Computed values

When an O atom (neighbours Ga at 1.91 Å (which has 4 O), In at 2.20 Å (4 O), In at 2.22 Å (6 O), In at 2.25 Å (5 O); 2.92 Å from the defect) at an O vacancy holding two H (charge 0; as two H on metals; the missing O was bonded to 3 Ga; nearest metals Ga at 1.6 Å, Ga at 2.1 Å, Ga at 2.8 Å, Ga at 2.9 Å and Zn at 3.3 Å) in non-crystalline InGaZnO4 formed by cooling at 3 kelvin per picosecond is calculated with LAK on r²SCAN geometries (remark: such values missed their lab check; a learned potential made the glass; includes a lasting rearrangement of the glass; the sign means little, as η is near 1), the ¹⁷O quadrupolar coupling constant C_Q is 2.41 MHz and the electric-field-gradient (EFG) asymmetry η is 0.95.